First-principles data

| Formula | Space group | Case | Method | Remark | Result |
|---|---|---|---|---|---|
| InGa2SbBi2 | P3m1 | neutral Sb vacancy, 24-atom cell | PBEsol | - | density of states within about 0.4 eV of the Fermi energy 0.312 states/eV per atom |
| orthorhombic Al5Mo3 | Pmmm | - | LDA (VWN) | - | density of states within about 0.4 eV of the Fermi energy 0.636 states/eV per atom |
| monoclinic ordered Si3.5Ge0.5C3 | Cm | Al_Si (site 2 of 7), with 7.14% aluminum | GFN1-xTB (tight binding) | - | density of states within about 0.4 eV of the Fermi energy 0.051 states/eV per atom |
| tetragonal Cu3LaBa2O6 | P4/mmm | - | AM05 | - | density of states within about 0.4 eV of the Fermi energy 0.250 states/eV per atom |
| Pt2S2SeTe | Pm | - | PBE | - | density of states within about 0.4 eV of the Fermi energy 0.229 states/eV per atom |
| trigonal C2As2Te | P-3m1 | I_Te, substitution level 1/7 | r²SCAN+D3(BJ) | - | density of states within about 0.4 eV of the Fermi energy 0.234 states/eV per atom |
| monoclinic ordered W0.75Mo0.25STe | Pm | V_W^0 (next to 2 Mo, 1 S and 5 Te), 24-atom supercell | r²SCAN+D3(BJ) | doubtful | density of states within about 0.4 eV of the Fermi energy 0.336 states/eV per atom |
| tetragonal Co6TaTi | P4/mmm | Hf_Ta, substitution level 1/4 | LDA | - | density of states within about 0.4 eV of the Fermi energy 1.222 states/eV per atom |
| B2 NiAl | Pm-3m | - | PBEsol | - | density of states within about 0.4 eV of the Fermi energy 0.448 states/eV per atom |
| monoclinic ordered Ge2.5Si1.5C | Cm | - | PBEsol | - | density of states within about 0.4 eV of the Fermi energy 0.082 states/eV per atom |
| rhombohedral Pb3Sn2Ge5 | R3m | - | PBEsol | - | density of states within about 0.4 eV of the Fermi energy 0.138 states/eV per atom |
| orthorhombic Co4FeMn3B4 | Amm2 | - | PBEsol | - | density of states within about 0.4 eV of the Fermi energy 0.849 states/eV per atom; spin polarization ratio near the Fermi energy -6.35 %; highest spin moment of any atom 1.396 μB; energy relative to the composition-weighted average of FeCoB and MnCoB in their Fmmm forms -4.300 meV per atom |
| trigonal TaSnTiS6 | P3m1 | Ti_i^0, 36-atom supercell | PBE+D3(BJ) | - | density of states within about 0.4 eV of the Fermi energy 0.453 states/eV per atom |
| cubic InTi3N4 | Pm-3m | V_N^0 (next to 6 Ti), 32-atom supercell | PBEsol | - | density of states within about 0.4 eV of the Fermi energy 0.357 states/eV per atom |
| trigonal HfOTe | P3m1 | N_O, with 11.1% nitrogen | PBEsol | - | density of states within about 0.4 eV of the Fermi energy 0.222 states/eV per atom |
| hexagonal VNb3N4 | P-6m2 | C_N (next to 6 Nb), with 6.25% carbon | r²SCAN | - | density of states within about 0.4 eV of the Fermi energy 0.289 states/eV per atom |